Calculated properties

Crystal	Space group	Case	Theory	Remark	Result
Al	Fm-3m	interstitial I, most stable site, I takes a site of Al and pushes that atom out, I next to 13 Al, host Al displaced off the lattice sites, I taken from HI with release of H2	r2SCAN meta-GGA	not checked against measurements; the small cell strains the interstitial, raising its energy	solution energy (without zero-point energy) 6.63 eV; solution energy (with zero-point energy) 6.64 eV
InGaZnO4 (amorphous, surface OH: 6.9 nm⁻²)	-	loss peak (mostly the N-H stretch of hydrogen-bonded NH bonded to C and Si) in the infrared difference spectrum (after less before, reacting groups only, field normal to the surface, 20 cm-1 line width) of the step O-SiH2(NHtBu)* + H2O → O-SiH2(OH)* + tBuNH2 (earlier: SiH2(NHtBu)2 binds at O-H and loses NHtBu as tBuNH2), cell covering 1.2 square nanometres	r2SCAN+rVV10	such values missed their lab check in r2SCAN+rVV10; one small patch, and a learned potential made the glass; the product may have lower forms	harmonic wavenumber 3323 cm-1
Ru(0001) with 0.25 ML of O in hcp hollows, (2×2)	-	band of the Mo-O stretch of O bonded to Mo and Ru (one mode per cell) at the reacting site after the step MoO2Cl2 → MoO2Cl* + Cl*, cell covering 1.0 square nanometres	rev-vdW-DF2	the product may have lower forms	mean length of the stretching bonds 1.783 Å
AlN(10-10) terminated by one OH per top Al and one H per top N, after OH→Br substitution of 6.5 per nm²	-	removal of one surface atom as AlBr3(g), simulation cell with a 0.93 nm² cross-section parallel to the surface	RPBE//r2SCAN+rVV10	not checked against measurements; an upper bound; the starting surface has a lower form	removal energy (at the easiest site found, with any ligands taken from the surface) 2.13 eV
pristine Nb(110)	-	ordered monolayer of the phosphonic acid C12H27O3P (R-PO(OH)2 → RPO3H* + ½ H2, R = dodecyl), molecules packed at 5.21 per nm², 2 to a cell	BEEF-vdW on rev-vdW-DF2 geometries	not checked against measurements	reaction energy per molecule (from the uncoated surface and the gas, negative if favourable) -3.17 eV; work function of the uncoated surface 4.68 eV
gas-phase abstraction reaction Ru(C4H6)(PhEt) + NH2 → Ru(cyclo[C(CHCH3)CHCHCHCHCH])(CH2CHCHCH2) + NH3	-	PhEt: ethylbenzene	transition-state theory with Eckart tunneling on PW6B95-D3(BJ)//ωB97X-D3(BJ)	not checked against measurements	log10 of the rate constant in cm³ molecule⁻¹ s⁻¹ (100 °C, high-pressure limit) -14.8; log10 of the rate constant in cm³ molecule⁻¹ s⁻¹ (200 °C, high-pressure limit) -14.5; log10 of the rate constant in cm³ molecule⁻¹ s⁻¹ (300 °C, high-pressure limit) -14.3; log10 of the rate constant in cm³ molecule⁻¹ s⁻¹ (400 °C, high-pressure limit) -14.1
N on Si's site near the interface of SiO2 on Si(001) (model 3)	-	located in Si, interface 1 at a distance of 3.9 Å	TASK	one site in one model; one charge is only metastable; the same calculation in HSE06 missed its lab check	transition level above valence band of Si (+1/0) -0.37 eV
bromellite (BeO)	-	substitutional B impurity at the Be site adjacent to a substitutional B impurity at the Be site, q = -2	r2SCAN meta-GGA	such values missed their lab check	initial-state O 1s binding-energy shift from the perfect crystal (one atom 1.5 Å from the defect's centre) -2.01 eV; initial-state O 1s binding-energy shift from the perfect crystal (one atom 1.7 Å from the defect's centre) -0.38 eV; initial-state O 1s binding-energy shift from the perfect crystal (one atom 2.4 Å from the defect's centre, the lower in value of 2 sorts there) -2.70 eV; initial-state O 1s binding-energy shift from the perfect crystal (one atom 2.4 Å from the defect's centre, the higher in value of 2 sorts there) -0.51 eV; initial-state O 1s binding-energy shift from the perfect crystal (one atom 2.7 Å from the defect's centre, the lower in value of 2 sorts there) -2.90 eV; initial-state O 1s binding-energy shift from the perfect crystal (one atom 2.7 Å from the defect's centre, the higher in value of 2 sorts there) 0.09 eV
β-Ga2O3	C2/m, monoclinic	substitutional Ge impurity at the Ga site adjacent to a substitutional Zn impurity at the Ga site, global-minimum configuration found for each charge state	r2SCAN meta-GGA	the pair may not be bound; one charge would lose its carrier to a band; not checked against measurements	transition level above valence band (+2/+1) -0.33 eV; pressure coefficient of the transition level's height above the valence band (+2/+1) -4 meV/GPa; pressure coefficient of the transition level's depth below the conduction band (+2/+1) 49 meV/GPa
H transfer to the surface (SiHI2* → SiI2* + H*) on the Si-terminated Mo3Si(110) slab with a preadsorbed Cl layer of 4.4 atoms nm⁻²	-	1.35 nm² of surface per periodic cell	harmonic transition-state theory on r2SCAN+rVV10//rev-vdW-DF2	the same calculation in rev-vdW-DF2 missed its lab check on clean surfaces' barriers	log10 of the backward rate constant in s⁻¹ (300 °C, per site at unit coverages) 11.6
hexagonal La2O3	P-3m1	Zr on La's site next to a vacancy of O, charge -2, spin 3/2, on the O site with 4 La at a mean 2.39 Å, about C3v symmetry, nucleus: Zr with 3 O at 2.06 Å, part of the defect, 3.42 Å from the atom with the most spin	r2SCAN on HSE06 geometries	hardly checked against measurements for such a metal; the isotropic part is numerically unsure by about 3 MHz; the isotropic part lacks core polarization; in a test radical the isotropic part was over 25% off the all-electron value	isotropic ⁹¹Zr hyperfine coupling a 48.9 MHz
Si vacancy near the Al2O3/4H-SiC(0001) interface	-	interface 1 between Al2O3 and the Si face, (0001), of 4H-SiC, site 0.8 Å into the 4H-SiC, bonded to 3 C and 1 O	r2SCAN meta-GGA	one site in one model; the defect moves or rebonds away from this site; includes a wider rearrangement of the stack; a broken-symmetry spin state; the same calculation in HSE06 missed its lab check	effective correlation energy U (charge 0) -0.93 eV; effective correlation energy U (charge -1) 0.61 eV
tetragonal MoSi2(110) ∥ α-quartz SiO2(0001) (O-terminated) coincidence interface with S on an Mo site	-	one impurity atom per 1.59 nm², near-coincidence match of 9:7 surface cells, in-plane rotation 19°, misfit accommodated by straining SiO2 4.4% and 4%	DFT (PBEsol)	the same calculation in r2SCAN missed its lab check; an idealized interface, with no sites tried inside the SiO2; the partner has distorted; the conductor would break within itself first; the fracture surfaces are metastable; the bare oxygen-rich face may have a lower form	Rice-Wang change in the work of separation per solute atom (negative if embrittling) (solute on the MoSi2 fracture surface) -0.84 eV
F⁻-mediated splitting of Ti(OH)3-OTi(OH)3 (TiO2 model cluster) at its Ti–O bond under aqueous conditions	-	microsolvated with 1 extra explicit H₂O, c(etchant) = 1 mol L⁻¹, new group adds to the metal first	ωB97M-V/SMD//B3LYP-D4	this method missed its lab check; the metal has fewer neighbors than in many solids, so may react far more easily than its film; the metal may hold too few waters; with so few waters the barrier may be far off; ωB97M-V's barriers on metals are below measured ones; forms with a further bridge, which can be much lower, were left out	Gibbs energy barrier at 25 °C (largest rise from the reactants or any minimum reached first) 41.8 kJ/mol; log10 of the Eyring rate per bond in s⁻¹ (25 °C, 1 mol/L of etchant) 5.5
AlF3* → AlF2* + F* on Pt(111)	-	-	rev-vdW-DF2	this method missed its lab check	activation barrier from the adsorbed reactant 1.22 eV; energy of the transition state relative to the gas-phase reactant 0.22 eV
the reaction SiHI3* → SiHI2* + I* on Co/Si-terminated CoSi2(110)	-	-	harmonic transition-state theory on r2SCAN+rVV10//rev-vdW-DF2	the same calculation in rev-vdW-DF2 missed its lab check on barriers; an earlier saddle may be higher; it probably has a faster way to split; no saddle, and the path may rise further	log10 of the forward rate constant in s⁻¹ (200 °C) 10.5; log10 of the forward rate constant in s⁻¹ (300 °C) 10.9; log10 of the forward rate constant in s⁻¹ (400 °C) 11.1; log10 of the backward rate constant in s⁻¹ (300 °C, per site at unit coverages) -3.2; log10 of the reaction probability per collision from the gas (300 °C) 0.0